DFT results

Within DFT (r2SCAN), tetragonal AcIn2Mg6 (P4/mmm) is found to have an In 5p orbital occupancy per atom of 3.0 and an occupied In 5p band center relative to the Fermi level of -2.16 eV.

V4P3 (C2/m) was studied in DFT (r2SCAN), where its V 3d orbital occupancy per atom equals 4.1, its occupied V 3d band center relative to the Fermi level equals -2.20 eV, its P 3p orbital occupancy per atom equals 3.8 and its occupied P 3p band center relative to the Fermi level equals -4.38 eV.

rhombohedral OP3S3Sc8 (R-3m) was studied in DFT (r2SCAN), where its S 3p orbital occupancy per atom equals 4.8 and its occupied S 3p band center relative to the Fermi level equals -5.37 eV.

Within DFT (r2SCAN), orthorhombic RhSiZr (Pnma) is found to have a Zr 4d orbital occupancy per atom of 3.0, an occupied Zr 4d band center relative to the Fermi level of -2.37 eV, a Rh 4d orbital occupancy per atom of 8.3, an occupied Rh 4d band center relative to the Fermi level of -3.20 eV, a Si 3p orbital occupancy per atom of 2.9 and an occupied Si 3p band center relative to the Fermi level of -3.50 eV.

Within DFT (r2SCAN), orthorhombic Si2Y3Zn3 (Cmcm) is found to have an Y 4d orbital occupancy per atom of 2.3, an occupied Y 4d band center relative to the Fermi level of -2.00 eV, a Zn 3d orbital occupancy per atom of 9.9, an occupied Zn 3d band center relative to the Fermi level of -7.45 eV, a Si 3p orbital occupancy per atom of 3.6 and an occupied Si 3p band center relative to the Fermi level of -2.66 eV.

orthorhombic BiFO (Pnma) was studied in r2SCAN+rVV10, where its Bi 6s orbital occupancy per atom equals 1.8, its centroid of the occupied Bi 6s PDOS (E_VBM = 0) equals -7.97 eV, its Bi 6p orbital occupancy per atom equals 1.2, its centroid of the occupied Bi 6p PDOS (E_VBM = 0) equals -3.76 eV, its O 2p orbital occupancy per atom equals 5.0 and its centroid of the occupied O 2p PDOS (E_VBM = 0) equals -2.37 eV.

FeGe(BO3)2 (P-1) was studied in r2SCAN+U, where its Fe 3d orbital occupancy per atom equals 6.2, its centroid of the occupied Fe 3d PDOS (E_VBM = 0) equals -3.22 eV, its Ge 4s orbital occupancy per atom equals 0.6, its centroid of the occupied Ge 4s PDOS (E_VBM = 0) equals -10.30 eV, its Ge 4p orbital occupancy per atom equals 1.0 and its centroid of the occupied Ge 4p PDOS (E_VBM = 0) equals -7.30 eV.

monoclinic AcCoO4Rb (P2_1/m) was studied in r2SCAN+U, where its Rb 4p orbital occupancy per atom equals 5.9, its centroid of the occupied Rb 4p PDOS (E_VBM = 0) equals -9.54 eV, its Co 3d orbital occupancy per atom equals 6.7, its centroid of the occupied Co 3d PDOS (E_VBM = 0) equals -4.87 eV, its Ac 6d orbital occupancy per atom equals 1.1 and its centroid of the occupied Ac 6d PDOS (E_VBM = 0) equals -2.44 eV.

Within DFT (r2SCAN), monoclinic Ge4Pt3Rh (Pm) is found to have a Ge 4p orbital occupancy per atom of 2.7 and an occupied Ge 4p band center relative to the Fermi level of -4.48 eV.

tetragonal Ag3Ba2Sn4Zn (P-4m2) was studied in DFT (r2SCAN), where its Ba 5p orbital occupancy per atom equals 6.0, its occupied Ba 5p band center relative to the Fermi level equals -13.68 eV, its Ag 4d orbital occupancy per atom equals 9.8, its occupied Ag 4d band center relative to the Fermi level equals -5.06 eV, its Zn 3d orbital occupancy per atom equals 10 and its occupied Zn 3d band center relative to the Fermi level equals -7.32 eV.

triclinic Ag2CuF8Y (P-1) was studied in r2SCAN+U, where its Ag 4d orbital occupancy per atom equals 9.6, its occupied Ag 4d band center relative to the Fermi level equals -1.77 eV, its Y 4d orbital occupancy per atom equals 0.9, its occupied Y 4d band center relative to the Fermi level equals -4.66 eV, its Cu 3d orbital occupancy per atom equals 9.1 and its occupied Cu 3d band center relative to the Fermi level equals -4.05 eV.

Within DFT (r2SCAN), tetragonal B4Np (P4/mbm) is found to have a Np 6d orbital occupancy per atom of 2.1, an occupied Np 6d band center relative to the Fermi level of -4.34 eV, a Np 5f orbital occupancy per atom of 4.1, an occupied Np 5f band center relative to the Fermi level of -0.88 eV, a B 2p orbital occupancy per atom of 2.3 and an occupied B 2p band center relative to the Fermi level of -5.06 eV.

Within DFT (r2SCAN), tetragonal FK3O4Ru (I4/mcm) is found to have a K 3p orbital occupancy per atom of 6.0, a centroid of the occupied K 3p PDOS (E_VBM = 0) of -12.84 eV, a Ru 4d orbital occupancy per atom of 5.4, a centroid of the occupied Ru 4d PDOS (E_VBM = 0) of -5.79 eV, an O 2p orbital occupancy per atom of 4.8 and a centroid of the occupied O 2p PDOS (E_VBM = 0) of -3.74 eV.

La2PdAu3Ge4 (P4mm) was studied in DFT (r2SCAN), where its La 5d orbital occupancy per atom equals 2.1, its occupied La 5d band center relative to the Fermi level equals -2.66 eV, its La 4f orbital occupancy per atom equals 0.2, its occupied La 4f band center relative to the Fermi level equals -1.88 eV, its Pd 4d orbital occupancy per atom equals 9.2 and its occupied Pd 4d band center relative to the Fermi level equals -3.92 eV.

Within DFT (r2SCAN), tetragonal Co2LaPSi (I4mm) is found to have a Si 3p orbital occupancy per atom of 2.9, an occupied Si 3p band center relative to the Fermi level of -3.44 eV, a P 3p orbital occupancy per atom of 3.7 and an occupied P 3p band center relative to the Fermi level of -4.40 eV.

Within DFT (r2SCAN), rhombohedral IrLa6O12 (R-3) is found to have a La 5d orbital occupancy per atom of 1.1, a centroid of the occupied La 5d PDOS (E_VBM = 0) of -2.14 eV, a La 4f orbital occupancy per atom of 0.2, a centroid of the occupied La 4f PDOS (E_VBM = 0) of -1.22 eV, an Ir 5d orbital occupancy per atom of 6.0 and a centroid of the occupied Ir 5d PDOS (E_VBM = 0) of -4.57 eV.

Hf2Mn4Al3C3 (C2/c) was studied in DFT (r2SCAN), where its C 2p orbital occupancy per atom equals 3.4 and its occupied C 2p band center relative to the Fermi level equals -4.38 eV.

LaNi2In5 (Immm) was studied in DFT (r2SCAN), where its In 5s orbital occupancy per atom equals 1.1, its occupied In 5s band center relative to the Fermi level equals -5.96 eV, its In 5p orbital occupancy per atom equals 2.1 and its occupied In 5p band center relative to the Fermi level equals -3.44 eV.

Within DFT (r2SCAN), tetragonal GaSbY2Zr2 (I4mm) is found to have a Ga 4p orbital occupancy per atom of 2.6, an occupied Ga 4p band center relative to the Fermi level of -1.55 eV, a Sb 5s orbital occupancy per atom of 1.5, an occupied Sb 5s band center relative to the Fermi level of -10.09 eV, a Sb 5p orbital occupancy per atom of 3.8 and an occupied Sb 5p band center relative to the Fermi level of -3.36 eV.

rhombohedral B2La3Pt7 (R-3m) was studied in DFT (r2SCAN), where its La 5d orbital occupancy per atom equals 2.1, its occupied La 5d band center relative to the Fermi level equals -3.38 eV, its La 4f orbital occupancy per atom equals 0.2, its occupied La 4f band center relative to the Fermi level equals -2.64 eV, its Pt 5d orbital occupancy per atom equals 8.8 and its occupied Pt 5d band center relative to the Fermi level equals -4.10 eV.

Within DFT (r2SCAN), orthorhombic BiEu3O16V4 (C222) is found to have a Bi 6p orbital occupancy per atom of 1.1, a centroid of the occupied Bi 6p PDOS (E_VBM = 0) of -3.97 eV, a V 3d orbital occupancy per atom of 2.9, a centroid of the occupied V 3d PDOS (E_VBM = 0) of -3.22 eV, an O 2p orbital occupancy per atom of 4.8 and a centroid of the occupied O 2p PDOS (E_VBM = 0) of -2.21 eV.

Au7Zn (Fm-3m) was studied in DFT (r2SCAN), where its Au 5d orbital occupancy per atom equals 9.8, its occupied Au 5d band center relative to the Fermi level equals -4.51 eV, its Zn 3d orbital occupancy per atom equals 10 and its occupied Zn 3d band center relative to the Fermi level equals -7.73 eV.

trigonal Ag2CdCl9Rb3 (P-3m1) was studied in r2SCAN+rVV10, where its Rb 4p orbital occupancy per atom equals 6.0, its occupied Rb 4p band center relative to the Fermi level equals -9.60 eV, its Ag 4d orbital occupancy per atom equals 9.5, its occupied Ag 4d band center relative to the Fermi level equals -3.56 eV, its Cd 4d orbital occupancy per atom equals 10 and its occupied Cd 4d band center relative to the Fermi level equals -7.68 eV.

tetragonal AlLa2Ni4Si3 (P-4m2) was studied in DFT (r2SCAN), where its La 5d orbital occupancy per atom equals 2.4, its occupied La 5d band center relative to the Fermi level equals -2.76 eV, its La 4f orbital occupancy per atom equals 0.2, its occupied La 4f band center relative to the Fermi level equals -1.91 eV, its Ni 3d orbital occupancy per atom equals 8.9 and its occupied Ni 3d band center relative to the Fermi level equals -2.11 eV.

Within r2SCAN+rVV10, monoclinic AgBF4I (C2/m) is found to have a F 2p orbital occupancy per atom of 5.6 and a centroid of the occupied F 2p PDOS (E_VBM = 0) of -4.74 eV.

Within r2SCAN+rVV10, tetragonal Bi2LaPd (I4/mmm) is found to have a La 5d orbital occupancy per atom of 2.1, a La 4f orbital occupancy per atom of 0.2, an occupied La 4f band center relative to the Fermi level of -1.64 eV, a Pd 4d orbital occupancy per atom of 9.3, an occupied Pd 4d band center relative to the Fermi level of -3.01 eV and a Bi 6s orbital occupancy per atom of 1.7.

Within DFT (r2SCAN), orthorhombic MnNb2Rh3 (Cmmm) is found to have a Nb 4d orbital occupancy per atom of 4.1, an occupied Nb 4d band center relative to the Fermi level of -2.96 eV, a Mn 3d orbital occupancy per atom of 5.5, an occupied Mn 3d band center relative to the Fermi level of -2.91 eV, a Rh 4d orbital occupancy per atom of 8.3 and an occupied Rh 4d band center relative to the Fermi level of -3.14 eV.

Within DFT (r2SCAN), monoclinic Fe3Sn5Y2 (C2/m) is found to have an Y 4d orbital occupancy per atom of 2.2, an occupied Y 4d band center relative to the Fermi level of -2.44 eV, a Fe 3d orbital occupancy per atom of 6.9, an occupied Fe 3d band center relative to the Fermi level of -2.47 eV, a Sn 5s orbital occupancy per atom of 1.4 and an occupied Sn 5s band center relative to the Fermi level of -7.89 eV.

Within r2SCAN+rVV10, monoclinic C6H18F4O2P2Si (P2_1/c) is found to have a H 1s orbital occupancy per atom of 0.7, a centroid of the occupied H 1s PDOS (E_VBM = 0) of -4.74 eV, a Si 3p orbital occupancy per atom of 0.7, a centroid of the occupied Si 3p PDOS (E_VBM = 0) of -4.89 eV, a C 2p orbital occupancy per atom of 3.6 and a centroid of the occupied C 2p PDOS (E_VBM = 0) of -3.21 eV.

rhombohedral As2HgK4 (R-3m) was studied in r2SCAN+rVV10, where its As 4p orbital occupancy per atom equals 4.6 and its centroid of the occupied As 4p PDOS (E_VBM = 0) equals -0.82 eV.

Within DFT (r2SCAN), Pt2VGa (P4/mmm) is found to have a Pt 5d orbital occupancy per atom of 8.9, an occupied Pt 5d band center relative to the Fermi level of -4.36 eV, a V 3d orbital occupancy per atom of 3.8, an occupied V 3d band center relative to the Fermi level of -1.81 eV, a Ga 4s orbital occupancy per atom of 1.0 and an occupied Ga 4s band center relative to the Fermi level of -8.29 eV.

Nb12VSn3 (Pmmm) was studied in DFT (r2SCAN), where its Sn 5p orbital occupancy per atom equals 2.8 and its occupied Sn 5p band center relative to the Fermi level equals -3.23 eV.